Computed values

DFT (LDA) run on IrNiCu2Ag3 (Cm) (remark: doubtful: it includes the strain energy of another functional's geometry) finished: E_mix (ref. IrNiCu5 and IrNiAg5, both Cm) = 57.20 meV atom⁻¹
r2SCAN+rVV10 run on IrNiCu4Ag (Cm) (remark: doubtful: it includes the strain energy of another functional's geometry) finished: E_mix (ref. IrNiCu5 and IrNiAg5, both Cm) = 51.76 meV atom⁻¹